Task: estimate the r2SCAN-L result for a (10$\bar{1}$1) slab of MgNi$_{6}$Ga$_{8}$ in #148 (slab thickness = 11.2 Å).
Answer: WF 4.50 eV

Q: What does HSE06 hybrid DFT give for a (10-10) film of RuZn$_{2}$Si (approximately 10 Å thick, indexed in the unit cell of the ordered structure)?
A: The WF is 4.30 eV.

Task: estimate the r2SCAN meta-GGA result for a (11-20) film of Ba$_{3}$Au (roughly 14 angstroms thick).
Answer: WF 2.39 eV

Task: estimate the HSE06 hybrid DFT result for a (110) slab of CoNiCu in #99 (slab thickness = 3.5 Å) (remark: doubtful).
Answer: WF 4.36 eV

Q: What does optB88-vdW give for a (110) slab of RuRh$_{4}$Al$_{5}$ in #123 (slab thickness = 8.4 Å)?
A: The WF is 5.02 eV.

Q: What does r2SCAN meta-GGA give for a (100) slab of WPd$_{3}$ in #59 (slab thickness = 4.5 Å)?
A: The WF is 5.09 eV.

Task: estimate the r2SCAN meta-GGA result for a (110) slab of MgRhSb in #216 (slab thickness = 6.6 Å).
Answer: WF 4.28 eV

Q: What does DFT (PBEsol) give for a (100) slab of HfPt$_{8}$ in #139 (slab thickness = 8.4 Å)?
A: The WF is 5.40 eV.

Task: estimate the HSE06 hybrid DFT result for a (110) slab of PdAl$_{4}$Si in #141 (slab thickness = 4.2 Å).
Answer: WF 4.51 eV

Q: What does r2SCAN meta-GGA give for a (001) film of BaNiSi (around 8 Å in thickness, indices relative to the ordered structure's axes, outermost Si exchanged for Ga)?
A: The WF is 3.97 eV.

Task: estimate the PBEsol+SOC result for a (100) slab of U$_{2}$Ni$_{2}$In in #127 (slab thickness = 11.2 Å) (remark: doubtful).
Answer: WF 3.39 eV

Q: What does HSE06 hybrid DFT give for the (100) surface of Y2Ge5 in Pmmn (7.8 Å film) (remark: doubtful)?
A: The WF is 3.64 eV.

Q: What does r2SCAN meta-GGA give for a (001) slab of Ti$_{5}$Co$_{6}$Zn in #71 (slab thickness = 12.4 Å) (remark: doubtful)?
A: The WF is 4.48 eV.

Task: estimate the r2SCAN meta-GGA result for the (110) surface of Sc3Ru2Ni in P4/mmm (6.7 Å film).
Answer: WF 4.12 eV

Task: estimate the DFT (PBEsol) result for a (010) slab of HfCo$_{6}$Ga$_{5}$ in #65 (slab thickness = 6.1 Å).
Answer: WF 4.96 eV

Task: estimate the BEEF-vdW result for a (010) slab of TiPtSi$_{2}$ in #31 (slab thickness = 5.6 Å).
Answer: WF 4.50 eV

Q: What does HSE06 hybrid DFT give for a (010) slab of Ca$_{2}$PtAu in #38 (slab thickness = 3.9 Å)?
A: The WF is 2.64 eV.

Task: estimate the r2SCAN+rVV10 result for a (010) slab of Mg$_{2}$CuNiGe$_{2}$ in #72 (slab thickness = 12.3 Å).
Answer: WF 3.76 eV

Q: What does BEEF-vdW give for a (110) slab of Co$_{4}$ZnAl$_{5}$ in #123 (slab thickness = 8.0 Å)?
A: The WF is 4.91 eV.

Q: What does DFT-LDA give for a (0001) slab of MoGe$_{2}$ in #180 (slab thickness = 6.7 Å)?
A: The WF is 4.66 eV.

Task: estimate the HSE06 hybrid DFT result for a (001) slab of NbMn$_{4}$P$_{2}$ in #136 (slab thickness = 7.2 Å).
Answer: WF 4.20 eV

Task: estimate the r2SCAN meta-GGA result for a (010) slab of CoPTe in #14 (slab thickness = 11.5 Å).
Answer: WF 4.83 eV

Q: What does vdW-DF-C09 give for a sheet of NbW$_{3}$S$_{7}$Se in #8 (2 layers thick) (remark: doubtful)?
A: The WF is 5.85 eV.

Q: What does r2SCAN meta-GGA give for a (100) slab of CaZn$_{3}$Ga in #107 (slab thickness = 4.2 Å)?
A: The WF is 3.56 eV.